BaAg4Sb2 in P42/mnm, #136 | r²SCAN | E_form: -0.37 eV/atom
PtZnGe in P4/nmm, #129 | r²SCAN | E_form: -0.35 eV/atom
SrMg11Au in C2/m, #12 | r²SCAN | E_form: -0.15 eV/atom
Sr4Sn2Bi5 in P2/m, #10 | r²SCAN+rVV10 | E_form: -0.71 eV/atom
Ba2Pd2Au in C2/m, #12 | r²SCAN | E_form: -0.64 eV/atom
Ba3InPu2O9 in P1, #1 | r²SCAN+U | E_form: -3.05 eV/atom
MnNi6Rh2 in C2/m, #12 | r²SCAN | E_form: -0.06 eV/atom
Mg2Cu4Al3 in Cmce | r²SCAN | E_form: -0.17 eV/atom